- Al2SiO5 on (0001)-oriented GaN, model's 12 Al atoms bonded to four O in the amorphous Al2SiO5 in a stack: PBEsol on HSE06 geometries (remark: atoms' shifts narrowly missed their lab check; one small model of the interface; the frozen core made Al's shifts 12% off in test molecules) average Al 2p binding-energy shift in the initial-state approximation, referenced to the mean of the aluminum atoms inside the amorphous Al2SiO5 -0.42 eV, minimum Al 2p binding energy shift without final-state screening, measured from the average line inside the amorphous Al2SiO5 -1.13 eV, maximum initial-state Al 2p core-level shift relative to the mean line inside the amorphous Al2SiO5 0.59 eV